DFT results

MoOBr2I2 [C2/m] by r2SCAN+rVV10 -> minimum first-shell coordination distance d_min of I 2.713 angstrom, distance from I to its farthest first-shell neighbor 2.713 angstrom